{"compound": "rutile TiO2 with 1 Zn for Ti and 2 Sb for Ti in 8 formula units", "system": "lowest arrangement found, stress-free, space group Imm2, the ideal rutile cell's axes a ≤ b", "method": "LDA", "remark": "the same calculation in PBEsol on the r2SCAN+rVV10 structure missed its lab check", "optical relative permittivity parallel to a": 5.94, "high-frequency dielectric constant along b": 5.94, "optical permittivity ε_∞ along c": 6.64}